LDA+SOC run on Sn2PtTe6 (P-3m1) finished: electronic DOS in a window of about ±0.2 eV centered on the Fermi energy = 0.469 states/eV per atom
SCAN run on Ta3W2Nb3 (Imm2), at 8 GPa finished: electronic DOS in a window of about ±0.2 eV centered on the Fermi energy = 0.992 states/eV per atom
DFT-r2SCAN run on TaNb4TiC3 (Cm) finished: electronic DOS in a window of about ±0.2 eV centered on the Fermi energy = 0.308 states/eV per atom
DFT-HSE06 run on BaPt2As (I-42d) (remark: doubtful) finished: electronic DOS in a window of about ±0.2 eV centered on the Fermi energy = 0.220 states/eV per atom
DFT-HSE06 run on Pt2NiCu2Al5 (Cm) finished: electronic DOS in a window of about ±0.2 eV centered on the Fermi energy = 0.222 states/eV per atom
DFT-PBEsol run on BaSe2O (P-421m) finished: electronic DOS in a window of about ±0.2 eV centered on the Fermi energy = 0.368 states/eV per atom
DFT (LDA) run on BaMgNi5P2 (P4/mmm), +1% axial strain in the [110] direction finished: electronic DOS in a window of about ±0.2 eV centered on the Fermi energy = 0.668 states/eV per atom
rMS-RPBEl run on Ti2Ag3 (I4/mmm), at 5 GPa finished: electronic DOS in a window of about ±0.2 eV centered on the Fermi energy = 0.647 states/eV per atom, degree of spin polarisation around EF = 4.71 %, maximum local spin moment = 0.775 Bohr magnetons
HSE12s run on Pt4Au3 (R3), on the lattice of Pt4Cu3 finished: electronic DOS in a window of about ±0.2 eV centered on the Fermi energy = 0.420 states/eV per atom
DFT-r2SCAN run on Ru7Al3 (C2/m), cell parameters taken from Ru7Ga3 finished: electronic DOS in a window of about ±0.2 eV centered on the Fermi energy = 0.721 states/eV per atom
DFT-PBEsol run on UGe3 (Pm-3m) finished: electronic DOS in a window of about ±0.2 eV centered on the Fermi energy = 0.948 states/eV per atom, mean Fermi speed = 3.359 10⁵ m/s, VRH shear modulus G = 77.46 GPa, E_VRH = 193.1 GPa, elastic tensor component C11 = 203.6 GPa, elastic tensor component C12 = 88.27 GPa
DFT-PBEsol run on RuCoPtPd (Pmmm) finished: electronic DOS in a window of about ±0.2 eV centered on the Fermi energy = 1.531 states/eV per atom, mean Fermi speed = 3.027 10⁵ m/s, degree of spin polarisation around EF = -9.37 %, maximum local spin moment = 1.574 Bohr magnetons, orbital magnetic moment of the most magnetic element = 0.040 Bohr magnetons
DFT (LDA) run on ZrTaPd8 (Cmmm) finished: electronic DOS in a window of about ±0.2 eV centered on the Fermi energy = 0.993 states/eV per atom
LAK run on AuZn5 (Cmmm) finished: electronic DOS in a window of about ±0.2 eV centered on the Fermi energy = 0.235 states/eV per atom
MVS run on Co4Cu (I4/m) finished: electronic DOS in a window of about ±0.2 eV centered on the Fermi energy = 0.860 states/eV per atom, degree of spin polarisation around EF = -71.28 %, maximum local spin moment = 1.881 Bohr magnetons
DFT (LDA) run on La2Pt3Ag3 (Amm2) finished: electronic DOS in a window of about ±0.2 eV centered on the Fermi energy = 0.488 states/eV per atom